Computed values

DFT (r2SCAN) predicts that a missing arsenic atom adjacent to a tin atom occupying an indium lattice site in CuAu-type In0.5Ga0.5As (alternating In and Ga (001) planes (real alloy largely random), charge state 0) (remark: such values missed their lab check; one k-point can split like atoms by about 0.3 eV) has an As 3d EB(defective) − EB(pristine) in the initial-state picture for an atom 4.4 Å from the defect centre of 0.15 eV, an As 3d EB(defective) − EB(pristine) in the initial-state picture for an atom 4.9 Å from the defect centre of -0.09 eV, an As 3d EB(defective) − EB(pristine) in the initial-state picture for an atom 5.0 Å from the defect centre of 0.21 eV and an As 3d EB(defective) − EB(pristine) in the initial-state picture for an atom 5.1 Å from the defect centre of -0.12 eV.
DFT (r2SCAN) gives a missing arsenic atom adjacent to a tin atom occupying a gallium lattice site in zinc-blende GaAs [F-43m] (charge state 0) (remark: such values missed their lab check; one k-point can split like atoms by about 0.3 eV) an average initial-state As 3d core-level shift (CLS, binding-energy scale) from pristine bulk for 2 atoms in the shell 3.3 Å from the defect center, lower in value of the shell's 2 environments of -0.10 eV, an As 3d BE(defective) − BE(pristine), initial state only, single atom, higher-valued of 2 kinds of site at 3.3 Å from the defect centre of -0.04 eV, an initial-state As 3d core-level shift (CLS) in binding energy vs. pristine bulk, mean over 2 atoms 3.8 Å from the defect centre of 0.04 eV, an average initial-state As 3d core-level shift (CLS, binding-energy scale) from pristine bulk for 2 atoms in the shell 4.1 Å from the defect center, lower in value of the shell's 2 environments of -0.09 eV, a mean As 3d BE shift vs. defect-free bulk in the initial-state approximation (2 atoms 4.1 Å from the defect centre, higher-valued of 2 groups at this distance) of 0.21 eV and an As 3d EB(defective) − EB(pristine) in the initial-state picture for an atom 4.8 Å from the defect centre of 0.22 eV.